DFT results

Rb2PdC2 (P-3m1) | r2SCAN+rVV10 | shear modulus G: 15 GPa | modulus of elasticity: 39 GPa
LiGeSiN₃ (No. 9) | DFT (r2SCAN) | shear modulus G: 111 GPa | modulus of elasticity: 268 GPa